Simulation summary

PuIr3B2 in P6/mmm
functional: r²SCAN
total magnetic moment per atom: 0.88 μB/atom

Rb2CoF4 in I4/mmm, ferromagnetic configuration
functional: r²SCAN
total magnetic moment per atom: 0.43 μB/atom

Co2Pd2Ni3 in Cm
functional: r²SCAN
total magnetic moment per atom: 0.98 μB/atom

CoNi3Cu4 in Cmm2
functional: optB88-vdW
total magnetic moment per atom: 0.29 μB/atom

mu-Mo6Co7, ε_[0001] = +2.4%, uniaxial
functional: v2-sregTM
total magnetic moment per atom: 0.26 μB/atom

PtNi7 in P-6m2, ε_[11-20] = +0.5%, uniaxial
functional: HSE06
remark: doubtful: the cell isn't fully relaxed
total magnetic moment per atom: 0.84 μB/atom

HfCo5 in Cmmm
functional: r2SCAN+rVV10
total magnetic moment per atom: 1.16 μB/atom

LaCuSb2O7Cl in P4/mmm, at a pressure of 6 GPa
functional: PBEsol
total magnetic moment per atom: 0.08 μB/atom

TaNbMn in Imma, ferromagnetic configuration
functional: BEEF-vdW
total magnetic moment per atom: 0.24 μB/atom

V4CrFe3 in P4/mmm
functional: rMS-RPBEl
total magnetic moment per atom: 0.20 μB/atom

Fe3Co4Ni5 in Pmm2, +1% isotropic strain within the (001) plane
functional: PBEsol
total magnetic moment per atom: 1.44 μB/atom

Nb2CoIrPt8 in P-4m2
functional: OFR2
total magnetic moment per atom: 0.16 μB/atom